{"compound": "isolated slab with 8 metal-atom layers built from bulk P21/c HfO2 in the (110) orientation", "system": "bare 2×1 slab", "method": "r2SCAN+rVV10", "remark": "not checked against measurements; the k-mesh can miss a band edge", "energy from the valence band maximum to the vacuum level (average of both surfaces) [eV]": 6.09, "χ (mean of both faces) [eV]": 1.78, "calculated band gap E_g (counting any surface states) [eV]": 4.3}
{"compound": "silicon", "space_group": "Fd-3m, #227", "system": "1/2[1-10](111) slip, shuffle set, 3% compressive strain normal to the slip plane, including work against the constant normal stress", "method": "LDA on r2SCAN geometries", "remark": "not checked against measurements", "unstable stacking energy, atoms relaxed laterally as well as along the fault normal [mJ/m²]": 1276}
{"compound": "Ge4Se3S", "space_group": "P-1, #2", "system": "interstitial C atom (C(i)), chemically ordered alloy", "method": "G₀W₀@r2SCAN + r2SCAN+rVV10 relaxation energies", "remark": "a lower state may be missing; a charge may not be stable; not converged with the cell's size; not checked against measurements", "(2+/+) thermodynamic transition level above the valence band edge [eV]": 0.34, "(+/0) thermodynamic transition level above the valence band edge [eV]": 0.37, "(0/-) thermodynamic transition level above the valence band edge [eV]": 0.57, "(-/2-) thermodynamic transition level above the valence band edge [eV]": 0.60}
{"compound": "Hf0.5Zr0.5O2/SiO2 (IL)/Si(001)", "system": "O atom (bonded to 2 Si at 1.65 to 1.66 Å with an angle of 145°; 1.7 Å from the defect's centre; 0.1 Å into the Si from the Si/SiO2 interface at the channel's upper face) at a Si dangling bond (backed by two Si and one O) (charge 0; spin moment 1 μB; 0.6 Å into the Si from the Si/SiO2 interface at the channel's upper face) in a stack", "method": "r2SCAN ΔSCF on HSE06 geometries", "remark": "atoms' shifts narrowly missed their lab check; one small model of the interface; the mean of any spin-split line; includes this model's interface dipole", "ΔE_B(O 1s) relative to the average inside the defect-free amorphous SiO2 on the upper channel surface [eV]": -1.13}
{"compound": "TiSi2", "space_group": "Fddd", "system": "C trapped at a vacancy of Ti, C next to 4 Si", "method": "r2SCAN", "remark": "rough, from a coarse k-mesh", "V_rel [Å^3]": 0.9}
{"compound": "step in which adsorbed NH3 and adsorbed O react to give adsorbed NH2 and adsorbed OH on Ru(10-11)", "method": "RPBE//rev-vdW-DF2", "remark": "not checked against measurements", "ΔE_rxn (species adsorbed separately) [eV]": 0.33}
{"compound": "non-crystalline In–Ga–Zn oxide with [In]:[Ga]:[Zn] = 2:1:2", "system": "O atom (bonded to 3 In; 3.23 Å from the defect) at an O vacancy holding one H (charge +1; as H on metal; the missing O was bonded to 2 In, 1 Ga and 1 Zn; nearest metals Zn at 1.9 Å, In at 2.2 Å, Ga at 2.4 Å, In at 2.6 Å and Zn at 3.1 Å)", "method": "r2SCAN", "remark": "not checked against measurements; a learned potential made the glass; without the cell's charged background, about 0.2 eV higher per unit of positive charge; with the core hole its sign may differ", "initial-state chemical shift of the O 1s binding energy from its mean in the defect-free film [eV]": -0.20, "initial-state O 1s core-level shift (CLS) from the same atom's binding energy in the pristine structure [eV]": 0.18}
{"compound": "pristine CoSi2(111) terminated by a complete Si–Co–Si triple layer", "system": "surface Si atom (bonded to 3 Co and 2 Si, and to O of the adsorbate; level with the adsorbate-free surface's top heavy atom) beside intact adsorbed CO2, areal coverage of 0.91 per square nanometer", "method": "PBEsol ΔSCF on r2SCAN+rVV10 geometries", "remark": "its lab check passed, but had no case like this", "binding energy E_b of the silicon 2p3/2 level with respect to the Fermi energy after calibration to one experimental line [eV]": 99.90, "XPS chemical shift of Si 2p3/2 from the substrate component [eV]": 0.33}
{"compound": "the reaction CCHO* + O* → CCO* + OH* on Mo(321)", "method": "optB88-vdW//rev-vdW-DF2", "remark": "not checked against measurements", "ΔE_rxn (species adsorbed separately) [eV]": 0.73}
{"compound": "H at an interstitial site in amorphous In-Ga-Zn oxide (In:Ga:Zn = 2:2:1 at. ratio)", "system": "structure 2, 168 atoms per cell", "method": "r2SCAN", "remark": "a learned potential made the glass; not checked against measurements; the RPA puts such levels lower in energy", "E_CBM − ε(+1/-1) for the lowest-energy site at each q (hydride only at q = -1) [eV]": -0.89, "E_CBM − ε(+1/-1), each charge state in its own ground-state site [eV]": -0.78}
{"compound": "aqueous cleavage of the Si-Cl bond of Si(OSiH3)3-Cl (a cluster model of SiO2 with leftover Cl) by water (helped by HF)", "system": "3 extra explicit H2O, [etchant] = 1 M, associative pathway", "method": "ωB97M-V/C-PCM//B3LYP-D4", "remark": "this method missed its lab check", "largest free energy barrier at 25 °C measured from the reactants or any preceding minimum [kJ mol⁻¹]": 58.8, "decadic logarithm of the Eyring–Polanyi rate per bond in s⁻¹ at 25 °C with etchant at 1 mol dm⁻³": 2.5}
{"compound": "clean (100) surface of TiN", "system": "C atom (bonded to 3 H and Al, and to Ti of the surface; one of 2 alike) of intact adsorbed AlMe3, areal coverage of 0.86 per square nanometer", "method": "r2SCAN on r2SCAN+rVV10 geometries", "remark": "the hole is probably overscreened in this small cell", "QTAIM charge of C in the presence of the core hole, including the hole's charge [e]": -1.40, "change in adsorbate Bader electron population from the ground state to the core-hole state (overestimates electron transfer)": 0.35}
{"compound": "HCHO* → HCO* + H* on Al/Co-terminated CoAl(110)", "method": "r2SCAN+rVV10//rev-vdW-DF2", "remark": "the same calculation in rev-vdW-DF2 missed its lab check; the slab's lower magnetic state isn't used", "E_TS − E_IS, with the adsorbed reactant as initial state [eV]": 0.07, "transition-state energy relative to the gas-phase reactant [eV]": -2.03}
{"compound": "ZrAu3", "space_group": "Pmmn", "system": "with the a axis shorter than b", "method": "LAK", "remark": "not checked against measurements", "spin-summed Fermi surface area [Å⁻²]": 22.0, "average Fermi velocity [×10⁵ m/s]": 5.44, "N(E_F) [states/(eV atom)]": 0.494}
{"compound": "TS for gas-phase activation of HI by Ni(CO)3 via oxidative addition to form NiHI(CO)3", "system": "step 2 of 2 on the singlet surface", "method": "ωB97X-D3(BJ)", "interatomic distance R(I-H) for the bond cleaved during the reaction [Å]": 3.40, "I-H Mayer bond order (bond broken by the reaction)": 0.00, "Ni–I distance (bond formed in the reaction) [Å]": 2.59, "nickel-iodine bond order from Mayer analysis for the bond that the reaction forms": 0.68, "Ni–H distance (bond formed in the reaction) [Å]": 1.45, "nickel-hydrogen bond order from Mayer analysis for the bond that the reaction forms": 0.76}
{"compound": "wurtzite Al0.83Sc0.17N with Lu on 16.7% of the cation sites", "system": "stress-free, one quasi-random Al32Sc8Lu8N48 cell", "method": "r2SCAN", "static k value perpendicular to the c-axis at fixed strain": 9.47, "c-axis static dielectric constant, strain-clamped": 12.38}
{"compound": "gas-phase dissociative electron attachment e⁻ + HfCl3(OMe) → HfCl2(OMe)⁻ + Cl", "method": "PBE0-D3(BJ)//ωB97X-D3(BJ)", "remark": "not checked against measurements", "thermodynamic threshold energy at 0 K [eV]": 4.40}
{"compound": "sublimation 1/4 Cu4(hmds)4(s) → CuC6H18NSi2(g)", "system": "2 formula units per primitive cell of the P2/c molecular crystal", "method": "r2SCAN-D4//rev-vdW-DF2", "remark": "the same calculation in rev-vdW-DF2 missed its lab check on differences between like compounds", "magnitude of the static lattice energy (vibrations neglected) [kJ mol⁻¹]": 294.8, "heat of sublimation at 298 K (approximated as static energy − 2RT) [kJ mol⁻¹]": 289.9}
{"compound": "R-stacked bilayer MoSe2 sliding from the AbA BcB to the AbA CaC configuration", "system": "biaxially strained by -2%, stacking written from the bottom layer up, anion sites capitalized", "method": "LDA", "remark": "not checked against measurements", "Frenkel-Kontorova shear soliton energy [eV/nm]": 1.072, "tensile domain-wall energy per unit length in the FK model [eV/nm]": 1.694, "tensile soliton width (Frenkel-Kontorova model) [nm]": 6.08}
{"compound": "La-doped anatase TiO2 with 2 La substituting for Ti and 1 oxygen vacancy per 16 formula units", "system": "relaxed to zero stress, lowest-energy configuration sampled, SG P1", "method": "r2SCAN+rVV10", "remark": "not checked against measurements; the anatase cell is partly reconstructed; functionals give different space groups", "effective co-ordination number of lanthanum": 5.7, "largest deviation of La from its ideal lattice site [Å]": 1.59, "largest deviation of O from its ideal lattice site [Å]": 1.20}
{"compound": "zinc-blende SiGe", "space_group": "F-43m", "system": "vacancy of Ge next to interstitial F, an ordered alloy, charge -1, spin 1, about Cs symmetry, nucleus: Si with 4 Ge at 2.40 to 2.42 Å, 2.42 Å from the atom with the most spin, mean of 2 alike, the higher in isotropic coupling's size of 2 such", "method": "DD-PBE0 on HSE06 geometries", "Voronoi spin population of the atom [electrons]": 0.054}
{"compound": "a-BN with sp² hybridization", "system": "one HCl molecule, lowest-energy interstitial site of one cell, centre 2.63 Å from the nearest pristine host atom, shortest contact with the host H···N 1.47 Å, static configuration", "method": "r2SCAN+rVV10", "remark": "the glass is a bond-switching model; for the intact gas, which may also react with the glass", "q_Bader(molecule) [e]": -0.12, "internuclear distance of the molecule's bond [Å]": 1.391, "displacement of the most displaced atom of the amorphous host [Å]": 0.17, "distortion energy of the glass matrix [eV]": 0.21}
{"compound": "low-density a-InGaZnO4 model with ρ = 4.75 g·cm⁻³", "system": "O atom (bonded to 3 In and 1 Zn; 3.03 Å from the defect) at an O vacancy holding one H (charge -1; as H on metal; the missing O was bonded to 3 In; nearest metals In at 2.0 Å, In at 2.2 Å, In at 2.3 Å, Ga at 3.2 Å and Zn at 3.6 Å)", "method": "r2SCAN", "remark": "such values missed their lab check; a learned potential made the glass; it may ionize in a larger cell; metals trap two of the electrons, and in HSE06 such forms are almost never as stable as charge +1", "¹⁷O quadrupole coupling constant (C_Q) [MHz]": 2.38, "EFG asymmetry parameter η": 0.50}
{"compound": "w-AlN:La with La at 4.17% of cation sites", "system": "zero pressure, single Al46La2N48 SQS realization, uniform (no nucleation or domain walls) switching through the layered hexagonal structure", "method": "r2SCAN", "remark": "not checked against measurements", "polarisation switching barrier [meV per formula unit]": 276.7, "energy offset of the reversed-polarization state from the starting state, without dopant migration [meV per formula unit]": 0.0, "c-axis spontaneous polarization, half the polarization change on switching [μC/cm²]": 131.4}
{"compound": "arsenic selenide", "space_group": "C2/m, #12", "system": "interstitial H atom (H(i)), atoms exchanged with reservoirs of the pure elements", "method": "rev-vdW-DF2 with HSE06 band edges", "remark": "a lower state may be missing; not checked against measurements", "midgap formation energy [eV]": 0.58, "stable charge state q at midgap E_F [e]": 1}
{"compound": "Sb on Sn's site in free-standing monolayer SnSe (puckered)", "method": "dielectric-dependent range-separated hybrid r2SCAN", "remark": "such values missed their lab check", "(+/-) thermodynamic transition level above the valence band edge [eV]": 1.27, "(+/-) thermodynamic transition level below the conduction band edge [eV]": 0.92, "(+1/-1) charge transition level relative to the vacuum level [eV]": -3.81}
{"compound": "amorphous In-Zn mixed oxide with a molar In-to-Zn ratio of 1:3", "system": "O atom (neighbours Zn at 1.97 Å (which has 4 O), Zn at 2.00 Å (4 O), Zn at 2.05 Å (4 O), Zn at 2.16 Å (4 O); 1.97 Å from the defect) at an O vacancy (charge +2; the missing O was bonded to 2 In and 2 Zn; nearest metals Zn at 1.8 Å, Zn at 2.4 Å, In at 2.6 Å, Zn at 2.6 Å and In at 2.7 Å)", "method": "LAK on r2SCAN geometries", "remark": "such values missed their lab check; a learned potential made the glass", "¹⁷O quadrupole coupling constant (C_Q) [MHz]": -3.76, "EFG asymmetry parameter η": 0.45}
{"compound": "amorphous In-Ga-Zn oxide (In:Ga:Zn = 3:1:2)", "system": "Ga atom (neighbours O at 1.83, 1.84, 1.88 and 1.96 Å; nearest metal Zn at 2.91 Å; 2.88 Å from the defect) at interstitial H (charge +1; as a hydroxyl; nearest metals In at 2.6 Å, In at 2.7 Å, Ga at 2.9 Å, In at 3.0 Å and Ga at 3.1 Å)", "method": "r2SCAN ΔSCF", "remark": "not checked against measurements; a learned potential made the glass; without the cell's charged background, about 0.2 eV higher per unit of positive charge", "Ga 2p core-level shift (CLS) from the mean Ga binding energy in the pristine film [eV]": 0.11}
{"compound": "gallium nitride", "system": "vacancy-P pair (VN–PN), charge +1, atom: P with 4 Ga at 2.21 to 2.23 Å, part of the defect", "method": "PBEsol ΔSCF on r2SCAN geometries", "remark": "such values missed their lab check, which had only other elements", "P 2p core-level binding energy shift relative to substitutional P on the Ga site in charge state +2 [eV]": -5.30}
{"compound": "bare W(110) slab", "system": "HfI4 adsorbed on a full inhibitor layer of pyridine (bound by pyridine → C5H4N* + ½ H2; 4.7 per nm²), less one molecule per cell,, 1.48 nm² supercell", "method": "transition-state theory on r2SCAN+rVV10", "remark": "not checked against measurements; it binds more strongly between the inhibitors; with estimated vibrations", "molecular desorption activation energy from the local Arrhenius slope at 250 °C [eV]": 1.11, "log₁₀ of the Arrhenius prefactor for desorption of the intact molecule, in s⁻¹, at 250 °C": 18.0, "base-10 logarithm of the rate constant for desorption of the intact molecule in s⁻¹ at 150 °C": 4.7, "base-10 logarithm of the rate constant for desorption of the intact molecule in s⁻¹ at 250 °C": 7.2, "base-10 logarithm of the rate constant for desorption of the intact molecule in s⁻¹ at 350 °C": 9.0}
{"compound": "wurtzite AlN with 16.7% B on the cation sublattice, the B atoms filling neighboring basal planes in turn", "system": "Al40B8N48 supercell, cell relaxed to zero stress, no domain walls", "method": "LDA", "remark": "not checked against measurements", "stiffness coefficient C11 [GPa]": 359, "stiffness coefficient C12 [GPa]": 125, "stiffness coefficient C13 [GPa]": 116, "stiffness coefficient C33 [GPa]": 387, "stiffness coefficient C44 [GPa]": 113}
{"compound": "gas-phase reaction Ge(OMe)4 → GeH(OMe)3 + HCHO", "method": "transition-state theory on PBE0-D3(BJ)", "remark": "not checked against measurements", "log10[k∞(200 °C)/s⁻¹]": -15.7, "log10[k∞(300 °C)/s⁻¹]": -10.5, "log10[k∞(400 °C)/s⁻¹]": -6.9}